DFT results

| Formula | Space group | System | Theory | Remark | Result | experiment |
|---|---|---|---|---|---|---|
| SnCdSe2 | - | sheet, on the lattice of SnHgSe2 | SCAN | - | theoretical electronic band gap 1.85 eV | - |
| high cristobalite (SiO2) | - | - | r²SCAN+rVV10 | - | theoretical electronic band gap 5.80 eV | SiO2 (phase not stated): band gap = 9.0 eV (300 K) |
| B2 KCl | - | - | DFT (PBE) | - | heat of formation -1.90 eV per atom | KCl (Fm-3m): formation enthalpy = -436.5 kJ/mol (298 K) |
| B2 FeCo | - | - | DFT (PBEsol) | - | total magnetic moment per atom 2.26 Bohr magnetons per atom | saturation moment per atom = 2.5 μB (ordered CsCl type, 298 K, atomically ordered, approximate value) |
| ordered AlP0.75As0.25 | P-4m2 | +0.75% biaxial strain in the (001) plane | GFN1-xTB (tight binding) | - | mean atomic volume 21.6 Å³ per atom | - |
| YSeH | P-6m2 | - | GW (G0W0 from PBE) | - | theoretical electronic band gap 2.39 eV | - |
| ordered In0.5Ga0.5P0.5As0.5 | R3m | +1.5% biaxial strain in the (0001) plane | PET-MAD-S 1.6 (machine-learned potential) | - | mean atomic volume 24.8 Å³ per atom | - |
| Zr2GeSiO8 | Pm | - | rigid-ion Morse (force field) | - | mean atomic volume 10.8 Å³ per atom | - |
| Ga2CaP2 | P63/mmc | - | CHGNet 0.3.0 (machine-learned potential) | - | mean atomic volume 21.2 Å³ per atom | - |
| InSb3Te6 | Cm | +5.4% shear strain between [001] and [010] | PBE+D3(BJ) | - | D(E) averaged from about 0.2 eV below to about 0.2 eV above E_F 0.107 states/eV per atom; E_strained − E_unstrained 5.892 meV/atom; τ_shear 1.125 GPa | - |
| ReMoS2Te2 | Pm | at 4 GPa | r²SCAN+rVV10 | doubtful: the average over energy may be far from the value at the Fermi level itself, and can even change the other way | D(E) averaged from about 0.4 eV below to about 0.4 eV above E_F 0.202 states/eV per atom | - |
| CuAu-ordered Ga2AsSb | P-4m2 | - | DFT-LDA | - | mean atomic volume 24.9 Å³ per atom | - |